Calculated properties

r2SCAN gives NaAg₄Pb₂O₆ in P31m, trigonal a ρ_calc of 8.08 g/cc, an energy relative to competing phases of 29 meV/atom, an energy of cohesion of 3.45 eV atom⁻¹ and a Fermi-level density of states of 0.10 per eV per atom. r2SCAN predicts that LaTlIn in P6₃/mmc, hexagonal (without spin polarization) has a ρ_calc of 8.78 g/cc, an energy of cohesion of 3.32 eV atom⁻¹ and a Fermi-level density of states of 0.667 per eV per atom. r²SCAN+rVV10 predicts that Eu₃PbN in Pm-3m, cubic has a ρ_calc of 8.91 g/cc, an energy relative to competing phases of -117 meV/atom, an energy of cohesion of 4.05 eV atom⁻¹ and a Fermi-level density of states of 1.88 per eV per atom. r2SCAN predicts that Fe₂CoN in C222₁, orthorhombic has a ρ_calc of 7.51 g/cc, an energy relative to competing phases of 203 meV/atom, an energy of cohesion of 4.69 eV atom⁻¹ and a Fermi-level density of states of 0.41 per eV per atom. r2SCAN predicts that Cu5Fe3O6Cl2 in I-43m has a ρ_calc of 5.26 g/cc, an energy relative to competing phases of 107 meV/atom and an energy of cohesion of 4.30 eV atom⁻¹. r2SCAN predicts that MgAl₂TiO₆ in R3, rhombohedral has a ρ_calc of 3.97 g/cc, an energy relative to competing phases of 43 meV/atom and an energy of cohesion of 6.30 eV atom⁻¹. r²SCAN+rVV10 predicts that Lu₃Zn₂P₃S₂ in R3m, rhombohedral (without spin polarization) has a ρ_calc of 6.55 g/cc and an energy of cohesion of 4.84 eV atom⁻¹. r2SCAN predicts that Sr₃Au₈Sn₃ in C2/m, monoclinic has a ρ_calc of 11.02 g/cc, an energy of cohesion of 3.63 eV atom⁻¹ and a Fermi-level density of states of 0.35 per eV per atom. r2SCAN gives LaCu₃Zn₂ in P6/mmm, hexagonal a ρ_calc of 7.73 g/cc, an energy relative to competing phases of 33 meV/atom, an energy of cohesion of 3.31 eV atom⁻¹ and a Fermi-level density of states of 0.54 per eV per atom. r2SCAN predicts that Pb2VF6 in Fm-3m has a ρ_calc of 7.65 g/cc, an energy relative to competing phases of 181 meV/atom and an energy of cohesion of 4.30 eV atom⁻¹. PBE predicts that K₄MnSbCl₃ in P4/nmm, tetragonal has a ρ_calc of 2.54 g/cc, an energy relative to competing phases of 25 meV/atom and an energy of cohesion of 3.00 eV atom⁻¹. r2SCAN gives La₃MnO₃NTe in P4/nmm, tetragonal a ρ_calc of 6.26 g/cc, an energy relative to competing phases of 61 meV/atom, an energy of cohesion of 6.08 eV atom⁻¹ and a Fermi-level density of states of 0.05 per eV per atom. Measurements on Sn (I41/amd) find a cohesive energy of 3.13 eV per atom. Measurements on Sn (white (β), I41/amd) find a density of 7.28 g/cm³ (298 K). r2SCAN predicts that Sn in Pmma, orthorhombic (without spin polarization) has a ρ_calc of 5.03 g/cc, an energy of cohesion of 3.13 eV atom⁻¹ and a Fermi-level density of states of 0.01 per eV per atom. r²SCAN+U predicts that Sr₄Mn₂O₇ in Amm2, orthorhombic has a ρ_calc of 4.95 g/cc and a Fermi-level density of states of 0.056 per eV per atom. r2SCAN predicts that Ti2Fe2AlC3 in P63/mmc has a ρ_calc of 5.37 g/cc, an energy of cohesion of 6.08 eV atom⁻¹ and a Fermi-level density of states of 0.247 per eV per atom. r²SCAN+rVV10 gives Sr₂ZnO₂Br₂ in I4/mmm, tetragonal a ρ_calc of 5.25 g/cc, an energy relative to competing phases of 5 meV/atom and an energy of cohesion of 4.45 eV atom⁻¹.